PBE+D3(BJ) predicts that a sheet of 3R-TaS2 [R3m] (1 layer) has a ⟨dNN⟩ of 2.474 Å, a vertical distance between the top and bottom atoms of 3.139 Å and a cell length a of 3.312 Å.

r2SCAN+D4 predicts that the (010) surface of Ga2AlAs3 [Imm2] (18.1 Å film) (remark: doubtful: it includes the strain energy of another functional's geometry) has an E_surf of 0.8 J m-2.

LAK gives the (112̄0) Al₂PSb surface [P3m1, no. 156] (8.2 Å film) a computed bandgap of 1.7 eV.

DFT-PBEsol predicts that Al₅As₃PSb [Cm, no. 8] has an electron band mass of 0.32 mₑ.

DFT-PBEsol gives substitutional Lu on the Ca site in As₄CaMgZn₄ [P2/m, no. 10] (1 in 4) a cell length a of 6.711 Å, a lattice parameter b of 4.074 Å, a lattice constant c of 7.114 Å, an average distance from the dopant site to its 6 nearest neighbors of 2.873 Å and a per-atom volume change ΔV/V0 of -0.530 %.

DFT-r2SCAN gives the (11-20) surface of MgReN2 [P63/mmc] (7.2 Å film) an E_surf of 1.4 J m-2.

DFT-HSE06 gives As₅Ga₂In₃ [Cm, no. 8] a computed largest spacing between adjacent energy levels near the Fermi level of 0.416 eV and a computed E_gap (HOMO-LUMO) of 0.416 eV.

DFT-PBE gives Ge2Ga2Te5 [P-3m1] a computed bandgap of 0.0 eV.

DFT (LDA) gives the (110) zinc-blende tantalum carbide surface (8.4 Å film) an average DOS within approximately ±0.2 eV of the Fermi level of 0.347 states/eV per atom.

DFT-r2SCAN gives As₂Ga₂InP [Imm2, no. 44] a cell length a of 4.058 Å, a lattice parameter b of 12.14 Å, a lattice constant c of 5.758 Å, a density of 5.093 g cm⁻³, a ⟨dNN⟩ of 2.423 Å and a shortest interatomic distance of 2.362 Å.

PET-OMAD-S (machine-learned potential) predicts that α-Bi₂Pd [C2/m, no. 12] has a formation energy from the elements of -0.3 eV atom⁻¹.

HSEsol predicts that the (11-20) surface of InAlO3 [R3m] (9.8 Å film) has an ionization potential of 6.7 eV.